Computed values

r²SCAN predicts that Nb6MoMn in I4/mmm has a modulus of rigidity of 53.5 GPa, an elastic modulus (E) of 145 GPa, a Poisson's ratio σ of 0.35, a ρ of 8.63 g cm⁻³, a B of 163 GPa and a universal anisotropic index of 0.28. r2SCAN+U gives monoclinic Sr2NbMoO6 in C2/m an E(VB) − E(VB−1) in the spin channel of the valence-band maximum of 0.30 eV. r2SCAN+rVV10 predicts that In3Te4 in R-3m has an imaginary part of the dielectric constant due to interband transitions at 3 eV of 15 and an imaginary part of the dielectric constant due to interband transitions at 5 eV of 8.7. HSE06 predicts that tetragonal Pd3Pt in I4/mmm has a theoretical bandgap energy of 0.00 eV. r²SCAN gives tetragonal LaScP in I4/mmm a C11 of 125 GPa, a C12 of 49.0 GPa, a C13 of 50.3 GPa, a C33 of 96.3 GPa, a C44 of 38.0 GPa and a C66 of 54.6 GPa. r²SCAN predicts that hexagonal BaSrPd4Ge2 in P-6m2 has an imaginary part of the dielectric constant due to interband transitions at 3 eV of 5.0 and an imaginary part of the dielectric constant due to interband transitions at 5 eV of 5.7. r2SCAN+rVV10 gives monoclinic InGaCl3 in P2_1/c an indium 5s occupation number per atom of 1.9, a centroid of the occupied In 5s PDOS (E_VBM = 0) of -1.88 eV, an indium 5p occupation number per atom of 0.7, a gallium 4s occupation number per atom of 1.0, a centroid of the occupied Ga 4s PDOS (E_VBM = 0) of -6.74 eV and a gallium 4p occupation number per atom of 1.6. r²SCAN predicts that orthorhombic Sc2SnSe in Pmmn has a mean net atomic charge of Sc from Bader analysis of 1.55 e, a mean net atomic charge of Sn from Bader analysis of -1.63 e and a mean net atomic charge of Se from Bader analysis of -1.48 e. r2SCAN+rVV10 gives C5H5BrCuN3O2 in P21/c an E(VB) − E(VB−1) of 0.00 eV. r²SCAN predicts that hexagonal PtTi3N2 in P6_3/mmc (remark: metallic, and in good metals electrons carry most of the heat) has a bulk/shear modulus ratio of 2.14, a longitudinal sound velocity of 6.77 km s⁻¹, a transverse sound velocity of 3.63 km s⁻¹, an average speed of sound of 4.05 km s⁻¹, a Debye temperature TD of 533 K and a lower limit of lattice thermal conductivity of 1.5 W/m·K. r²SCAN gives cubic ZrPtCuZn in F-43m a zirconium 4d occupation number per atom of 3.3, a centroid of the occupied Zr 4d PDOS (EF = 0) of -2.78 eV, a platinum 5d occupation number per atom of 9.0, a centroid of the occupied Pt 5d PDOS (EF = 0) of -3.81 eV, a copper 3d occupation number per atom of 9.7 and a centroid of the occupied Cu 3d PDOS (EF = 0) of -3.20 eV. r2SCAN+rVV10 predicts that triclinic C12H12Br2N2Zn in P-1 has an E(VB) − E(VB−1) of 0.01 eV. r2SCAN+rVV10 gives tetragonal CaNiBi2 in P4/nmm a shortest Ni–Bi bond length of 2.62 Å, a distance between nearest bismuth atoms of 3.19 Å and a shortest Ca–Ni bond length of 3.22 Å. r2SCAN+rVV10 gives monoclinic Sr3CaPa2P6 in C2/m a shortest Pa–P bond length of 2.77 Å, a shortest Ca–P bond length of 2.95 Å and a shortest Sr–P bond length of 3.00 Å. r²SCAN gives hexagonal CaNi2H6 in P6/mmm a Ca 3d partial density of states at the Fermi level per eV per Ca atom of 0.20, a Ni 3d partial density of states at the Fermi level per eV per Ni atom of 0.56 and a H 1s partial density of states at the Fermi level per eV per H atom of 0.063. r²SCAN predicts that monoclinic Ca2AmSbO6 in Pc has an electron effective mass for density of states calculations of 4.9 m_0, a conduction band effective density of states Nc at 300 K of 2.7e+20 cm⁻³, a CB1–CB2 separation within the CBM spin channel of 0.00 eV, an energy offset to the CBM of the other spin channel of 2.12 eV, a valence-band hole effective mass of 37 m_0 and a hole DOS mass mdh of 13 m_0. r2SCAN+rVV10 predicts that monoclinic SnF2 in C2/m has a m*h (11° off [101]) of 0.71 m_0, an effective hole mass parallel to b of 3.0 m_0 and a m*h (9° off [10−1]) of 4.8 m_0. r²SCAN gives orthorhombic FeCo2Pt5 in Pbam a V/N of 14.1 A^3/atom. r²SCAN gives CaCu2Zn2 in I4/mmm a mean net atomic charge of Ca from Bader analysis of 1.42 e, a mean net atomic charge of Cu from Bader analysis of -0.50 e and a mean net atomic charge of Zn from Bader analysis of -0.21 e. r²SCAN predicts that orthorhombic Re2P in Pnma has an average atomic basin volume of rhenium from Bader analysis of 14.4 Å3 and an average atomic basin volume of phosphorus from Bader analysis of 12.2 Å3. r²SCAN gives tetragonal NiPd4CuGa2 in P4/mmm a total magnetic moment per atom of 0.00 μ_B/atom. r²SCAN predicts that tetragonal Sr5Au2Bi in I4/mcm has an average atomic basin volume of strontium from Bader analysis of 25.3 Å3, an average atomic basin volume of gold from Bader analysis of 44.5 Å3 and an average atomic basin volume of bismuth from Bader analysis of 65.4 Å3. r²SCAN predicts that Cu4GaSn in Cmcm has an imaginary part of the dielectric constant due to interband transitions at 3 eV of 9.1 and an imaginary part of the dielectric constant due to interband transitions at 5 eV of 7.4. r²SCAN gives Ba2Mg5Zn12 in R-3m an imaginary part of the dielectric constant due to interband transitions at 3 eV of 11 and an imaginary part of the dielectric constant due to interband transitions at 5 eV of 3.0. r2SCAN+rVV10 gives Ba2SrZn2P4 in C2/m a bulk/shear modulus ratio of 1.63, a longitudinal sound velocity of 4.66 km s⁻¹, a transverse sound velocity of 2.71 km s⁻¹, an average speed of sound of 3.00 km s⁻¹, a Debye temperature TD of 308 K and a lower limit of lattice thermal conductivity of 0.67 W/m·K. r2SCAN+rVV10 predicts that orthorhombic Ba3CaS4 in Cmmm has a mean net atomic charge of Ba from Bader analysis of 1.45 e, a mean net atomic charge of Ca from Bader analysis of 1.56 e and a mean net atomic charge of S from Bader analysis of -1.48 e. r²SCAN predicts that cubic VMnCo2 in Fm-3m has a plasma energy of 3.79 eV, a root-mean-square Fermi velocity of 3.13 ×10⁵ m/s, a ρλ of 11.9 ×10⁻¹⁶ Ω m² and a degree of transport spin polarisation of 67 %. r²SCAN gives orthorhombic Ba2MgAu3 in Fmmm a L* (CIELAB colour) of 80, a CIELAB a* of -4, a CIELAB b* of 15 and a chroma in the CIE L*a*b* colour space of 15. r²SCAN predicts that orthorhombic Mn2CoGe in Imm2 has a shortest Co–Ge bond length of 2.56 Å, a shortest Mn–Co bond length of 2.58 Å and a distance between nearest manganese atoms of 2.58 Å. r²SCAN gives B2 ZrCu a slope of ln(magnetic moment) vs. ln(volume) of 0.56 and a B of 125 GPa. Experimentally, ZrCu (amorphous) has a bulk modulus of 121.5 GPa (ultrasonic velocity). HSE06 gives monoclinic NaHoP2O7 in P2_1/c (remark: 4f levels left out) a theoretical bandgap energy of 7.33 eV. r²SCAN predicts that cubic HfPdPtGa in F-43m has a shortest Hf–Pd bond length of 2.77 Å, a shortest Hf–Pt bond length of 2.77 Å and a shortest Pd–Ga bond length of 2.77 Å.